PBEsol gives In on the Ge site in SnGe2Si3N8 (space group C2/m, no. 12) (12.5% In) (remark: doubtful) a total magnetization of the cell of 0.455 μB and a highest spin moment of any atom of 0.036 μB. MACE-MPA-0 (machine-learned potential) predicts that Cd2ZrTiO6 (space group R3, no. 146) has a polycrystalline transverse sound velocity of 2.543 km s⁻¹ and a θD from the mean sound velocity of 358.2 K.